- a-Al2O3 with a surface OH coverage of 7.2 per nm², reaction MoCl5 → MoCl5* (between the inhibitors) at a full inhibitor layer of bis(dimethylamino)dimethylsilane (bound by SiMe2(NMe2)2 + H* → SiC4H12N* + C2H7N; 1.8 per nm²), 1.11 nm² of surface per supercell: r2SCAN+rVV10 (remark: not checked against measurements; one patch of a glass that a learned potential made; the slab has a lower form; the top may be a constrained point on the way into the layer) apparent activation energy relative to the separated reactants -0.54 eV, reaction barrier from the adsorbed state 0.14 eV
- polar Pca2₁ phase of HfO2 with 3.12 cat.% Ba and compensating vacancies on 1.56% of O sites, (001) film, in-plane biaxial strain +2%, a single quasi-random Hf31BaO63 configuration: LDA (remark: not checked against measurements) lattice constant a 5.306 Å, cell length b 5.078 Å, unit-cell edge c 4.960 Å
- bare Co(0001) surface, reaction HfCl4 → HfCl3* + Cl*, 0.84 nm² slab cell, gas phase at 10 Pa: transition-state theory on r2SCAN+rVV10 (remark: this method missed its lab check on sticking probabilities) activation energy for reaction out of the adsorbed state from the Arrhenius equation at 250 °C 0.13 eV, log10 of the frequency factor for reaction of the adsorbed molecule in s⁻¹ at 250 °C 12.3, base-10 logarithm of the unimolecular rate constant from the adsorbed state in s⁻¹ at 250 °C 11.1, log10(k_−1/s⁻¹) for the reverse step at 250 °C 10.4, log₁₀ of the forward reaction rate per surface site (s⁻¹) at 250 °C, back reaction ignored 4.1
- bare Mo(110) surface, tetrakis(dimethylamido)hafnium adsorbed on a full inhibitor layer of 3-hexyne (bound by hexyne → C6H9* + ½ H2; 3.3 per nm²), less one molecule per cell,, 1.54 nm² of surface per supercell: transition-state theory on optB88-vdW//r2SCAN+rVV10 (remark: not checked against measurements; with estimated vibrations) Arrhenius desorption activation energy of the intact molecule at 250 °C 0.92 eV, log10 k_des (k_des in s⁻¹) for desorption of the intact molecule at 150 °C 8.1, log10 k_des (k_des in s⁻¹) for desorption of the intact molecule at 250 °C 10.2, log10 k_des (k_des in s⁻¹) for desorption of the intact molecule at 350 °C 11.6
- bare Ru(0001) surface, reaction Ru(tmm)(CO)3 → Ru(tmm)(CO)2* + CO* (Ru(tmm)(CO)3 = tricarbonyl(trimethylenemethane)ruthenium) at a full inhibitor layer of butylamine (bound by BuNH2 → C4H10N* + ½ H2; 2.5 per nm²), 1.57 nm² slab cell, gas phase at 10 Pa: transition-state theory on optB88-vdW//r2SCAN+rVV10 (remark: not checked against measurements; from a constrained structure, not a true saddle; the inhibitors move aside, over an unknown barrier; the rate leaves out the wait in a deeper state, so may be far too fast; the top may be a constrained point on the way into the layer; with estimated vibrations) base-10 logarithm of the unimolecular rate constant from the adsorbed state in s⁻¹ at 250 °C 1.0
- amorphous In-Ga-Zn-O (In:Ga:Zn = 10:1:1), O atom (bonded to 4 In; 3.52 Å from the defect) at an O vacancy holding two H (charge +2; as one H on metal and a hydroxyl; the missing O was bonded to 4 In; nearest metals In at 2.1 Å, In at 2.2 Å, In at 2.3 Å, In at 2.3 Å and In at 3.4 Å): r²SCAN (remark: such values missed their lab check; a learned potential made the glass) ¹⁷O C_Q 2.02 MHz, quadrupolar asymmetry 0.79
- 4H-silicon carbide, substitutional magnesium on the carbon site, 4H phase, k site of the C sublattice, net charge +4, off-center relaxation of Mg to a vacancy–interstitial-type geometry, N_def = 1 x 10^20 cm^-3, no phonon scattering by free electrons or holes: HSE06 (partly with r2SCAN force constants) + T-matrix and Boltzmann transport (remark: the same calculation in r2SCAN missed its lab check on dopants that give free carriers; the defect's scattering is probably a little low; from a small supercell, whose images affect the defect strongly; rough, as an atom is too loosely held to be harmonic) mode-averaged phonon-defect scattering rate at 2 THz with only the interatomic force constants (IFCs) perturbed 2.0 ns⁻¹, mode-averaged phonon-defect scattering rate at 3 THz with only the interatomic force constants (IFCs) perturbed 160 ns⁻¹, mode-averaged phonon-defect scattering rate at 4 THz with only the interatomic force constants (IFCs) perturbed 14 ns⁻¹, mode-averaged phonon-defect scattering rate at 6 THz with only the interatomic force constants (IFCs) perturbed 130 ns⁻¹, mode-averaged phonon-defect scattering rate at 8 THz with only the interatomic force constants (IFCs) perturbed 190 ns⁻¹, mode-averaged phonon-defect scattering rate at 12 THz with only the interatomic force constants (IFCs) perturbed 220 ns⁻¹
- amorphous SiO2 with 4.1 Si-CH3 groups/nm², C atom (in a molecule with no bond to the surface; bonded to 2 H and 2 C; one of 2 alike) of intact adsorbed BuPO3H2, at a coverage of 0.69/nm²: HSE06 ΔSCF on r2SCAN+rVV10 geometries (remark: its lab check passed, but had no case like this; one small patch, and a learned potential made the glass) C 1s BE (vs. E_vac of the adsorbate-free surface, one-point calibration to experiment) 289.85 eV
- hydroxylated bixbyite-type In2O3(111) (3.4 bridging OH nm⁻²), band of the bend of OH bonded to three In (the higher in wavenumber of 2 such; 3 modes per cell), computational cell 1.8 nm² in area: GGA-PBEsol (remark: not checked against measurements) infrared intensity I⊥ (per cell, field perpendicular to the surface plane) 0.6 km/mol
- m-hafnium oxide, nitrogen interstitial defect, overall spin moment 1 μB when the defect charge is 0, 0 μB when it is -1: HSE E(0/1-) - E_VBM 2.59 eV, E_CBM - E(0/1-) 3.13 eV
- EtCpH adsorbed on Ir(111), EtCpH: 1-ethylcyclopentadiene: r2SCAN+rVV10//rev-vdW-DF2 (remark: the same calculation in rev-vdW-DF2 missed its lab check) adsorption energy E_ads (negative = bound) -3.00 eV, formation energy with CH4(g) and H2(g) as reference states 5.03 eV
- tetragonal (P42/nmc) ZrO2 with Ti on 12.5% of the cation sites, clamped to the polar phase's (001) plane at -2% biaxial strain, in its own lowest orientation, one quasi-random Zr28Ti4O64 cell: r²SCAN (remark: not checked against measurements; the tetragonal cell is distorted, and is tetragonal only on average) minimum pseudocubic lattice parameter 4.929 Å, intermediate axis length of the pseudocubic unit cell 5.140 Å, longest pseudocubic lattice parameter 5.189 Å
- 3C-SiC (F-43m) with In on 3.7% of the C sites (1.8×10²¹ cm⁻³), periodic array of neutral dopants, at the undoped r2SCAN lattice, no spin-orbit coupling: r²SCAN (remark: not checked against measurements; one dopant per cell can't show mixed charge states) number of free carriers per dopant atom in the host bands 0.00
- a Si dangling bond (backed by three N) near the interface of Si3N4 on the polar faces of GaN, 1.0 Å into the amorphous Si3N4 from interface 2, the N face, (000-1), of GaN against Si3N4, total charge 0, reaction: Si-H + NH3 → Si-NH2 + H2: r2SCAN+rVV10 + transition-state theory with a kT/h prefactor (remark: one path at one site in one model; not checked against measurements) lg(kf/s⁻¹), ZPE-corrected, at 125 °C -10.2, lg(kf/s⁻¹), ZPE-corrected, at 400 °C -0.5, log10 of the reverse-reaction rate per second with zero-point vibrational energy correction, 125 °C -1.6, log10 of the reverse-reaction rate per second with zero-point vibrational energy correction, 400 °C 4.5
- silicon vacancy on the silicon-terminated (100) face of TiSi in the FeB structure, without reconstruction, thermodynamically most stable termination: GGA-PBEsol (remark: the same calculation in r2SCAN missed its lab check on pure metals' adatoms; its lowest form is 2 × Si vacancy plus Si adatom; may not be converged with the cell's size; uses lower magnetic states in which it wasn't relaxed; this ideal face wouldn't be stable in equilibrium) diffusion barrier Em along [010] 1.31 eV, migration energy in the [010] direction referenced to the lowest metastable state on the path 1.24 eV
- isolated Cu adatom on Cu(111) with 0.25 ML of W substituted into the surface layer: transition-state theory on r2SCAN+rVV10 with PBEsol's prefactor (remark: not checked against measurements; the added element's arrangement is assumed) k_hop per path along the easiest direction (T = 25 °C) 6.3e+09 s⁻¹, k_hop per path along the easiest direction (T = 100 °C) 2e+10 s⁻¹, k_hop per path along the easiest direction (T = 250 °C) 7.5e+10 s⁻¹
- amorphous In-Ga-Zn-O (In:Ga:Zn = 2:3:1), O atom (bonded to 2 In and 2 Ga; 3.67 Å from the defect) at interstitial H (charge -1; as a hydroxyl; nearest metals Ga at 2.5 Å, In at 2.5 Å, Ga at 2.6 Å, Ga at 3.0 Å and Ga at 3.0 Å): r²SCAN (remark: such values missed their lab check; a learned potential made the glass; it may ionize in a larger cell; metals trap two of the electrons, and in HSE06 such forms are almost never as stable as charge +1) ¹⁷O C_Q -2.50 MHz, quadrupolar asymmetry 0.78
- amorphous In-Ga-Zn-O (In:Ga:Zn = 1:1:4), O atom (bonded to 1 Ga and 3 Zn; 2.91 Å from the defect) at an O vacancy holding one H (charge -1; as H on metal; the missing O was bonded to 1 Ga and 2 Zn; nearest metals Ga at 1.9 Å, Zn at 2.0 Å, Zn at 2.5 Å, Zn at 3.5 Å and Zn at 3.6 Å): LAK on r2SCAN geometries (remark: such values missed their lab check; a learned potential made the glass; metals trap two of the electrons, and in HSE06 such forms are almost never as stable as charge +1; includes a lasting rearrangement of the glass) ¹⁷O C_Q 2.79 MHz
- gas-phase dissociative attachment (e + ZnF(OH) → OH + ZnF⁻): r2SCAN-D4//ωB97X-D3(BJ) (remark: not checked against measurements) thermochemical threshold Eth(0 K) 2.14 eV
- reaction NH3* + O* → NH2* + OH* on the N/Ti-terminated TiN(100) surface: r2SCAN+rVV10//rev-vdW-DF2 (remark: not checked against measurements) reaction energy E_rxn, non-interacting separate adsorbates 0.14 eV
- unsupported 6-cation-layer (001) slab cleaved from ferroelectric o-ZrO2 (Pca21), polar c axis, 1×2 supercell, 2 OH⁻ adsorbed on the positive surface and as many H⁺ on the negative surface per 53 Å² cell: r2SCAN+rVV10 (remark: not checked against measurements) average bond length of 2-fold coordinated O at the positive polar surface 2.00 Å, mean Bader partial charge on oxygen atoms bridging 2 cations at the face toward which the polarization points -1.29 e, average bond length of 3-fold coordinated O at the positive polar surface 2.19 Å, mean Bader partial charge on oxygen atoms bridging 3 cations at the face toward which the polarization points -1.28 e, average bond length of 4-fold coordinated O at the positive polar surface 2.24 Å, mean Bader partial charge on oxygen atoms bridging 4 cations at the face toward which the polarization points -1.38 e
- the gas-phase dissociation WF3Cl3⁻ → WF2Cl3⁻ + F: ωB97M-V//ωB97X-D3(BJ) (remark: not checked against measurements) dissociation energy at 0 K 4.89 eV
- titanium disilicide (TiSi2) (Fddd), freestanding 2.98 nm (001) film, a < b < c, 14 atomic layers thick, T = 300 K, transport along [100]: RPBE on rescaled r2SCAN geometries (remark: not checked against measurements) G_ball/W 21.2 G₀/nm, ballistic conductance per unit cross-sectional area 0.545 ×10¹⁵ S/m², conductance per unit cross section relative to bulk in the ballistic limit 0.825, electrical conductivity normalized to the bulk value for the same constant relaxation time 0.661
- wurtzite-type Ga0.75Sc0.25N with yttrium substituted on 4.17% of the cation sites, fully relaxed Ga34Sc12Y2N48 supercell, one special quasi-random structure: r2SCAN+rVV10 (remark: not checked against measurements) piezoelectrically stiffened longitudinal sound velocity along the c axis 7.14 km s⁻¹
- ullmannite-type NiSbSe, relaxed using the r2SCAN functional: GGA-PBEsol ρλ at constant λ 21.5 ×10⁻¹⁶ Ω m²
- gas-phase reaction GaEt3 → GaEt2 + Et: r2SCAN-D4//PBE0-D3(BJ) (remark: not checked against measurements) BDE at 298 K 265.5 kJ mol⁻¹
- gas-phase reaction SiH2(NMe2)2 → SiH2(NMe2) + NMe2: a collision-limit estimate on r2SCAN-D4//PBE0-D3(BJ) (remark: not checked against measurements) log₁₀ of the upper-bound high-pressure-limit rate coefficient in s⁻¹ at 200 °C -18.5, log₁₀ of the upper-bound high-pressure-limit rate coefficient in s⁻¹ at 300 °C -11.7, log₁₀ of the upper-bound high-pressure-limit rate coefficient in s⁻¹ at 400 °C -7.0
- gas-phase abstraction pathway from TaF5 + CH3 to TaF4 + CH3F: ωB97X-D3(BJ) activation entropy at 298 K and 1 bar relative to the separated reactants on the doublet surface -112.6 J/(mol K), ΔZPE‡ (doublet, relative to separated reactants) 12.2 kJ mol⁻¹
- polar orthorhombic (Pca21) HfO2 with Y on 3.12% of the cation sites and Nb on 3.12% of the cation sites, stress-free, one quasi-random Hf30YNbO64 cell: r2SCAN+rVV10 effective coordination number (ECN) of Y 6.8, mean bond distance of Y to its bonded neighbours 2.255 Å, effective coordination number (ECN) of Hf 6.8, mean bond distance of Hf to its bonded neighbours 2.131 Å, effective coordination number (ECN) of Nb 6.5, mean bond distance of Nb to its bonded neighbours 2.045 Å
- gas-phase ion-pair formation e⁻ + Cu(CO)2 → Cu(CO)⁻ (as loosely held pieces) + CO⁺ + e⁻: CCSD(T)//ωB97X-D3(BJ) (remark: not checked against measurements; a ground state's spin is unsure) thermochemical threshold Eth(0 K) 14.31 eV
- (010) surface of fluorinated β-Ga2O3, 11.6 F atoms/nm², reaction Ga(py)* + 3 F* → Ga vacancy + GaF3(py)(g) (py = pyridine) at a top Ga atom (originally bonded to 3 F and 2 O), periodic surface cell, 1.37 nm² in area: rev-vdW-DF2//r2SCAN+rVV10 (remark: not checked against measurements; the surface is metastable, as it has a lower form) E_des of the etch product 4.24 eV
- gaseous C6H5Cl, name: chlorobenzene: binary-encounter-Bethe (BEB) theory on Hartree-Fock orbitals with an ωB97M-V threshold (remark: not checked against measurements) σ_ion (total, electron impact, 70 eV) 15.1 Å², σ_ion (total, electron impact, 100 eV) 14.7 Å², σ_ion (total, electron impact, 200 eV) 11.6 Å², σ_ion (total, electron impact, 500 eV) 6.78 Å², σ_ion (total, electron impact, 1000 eV) 4.11 Å²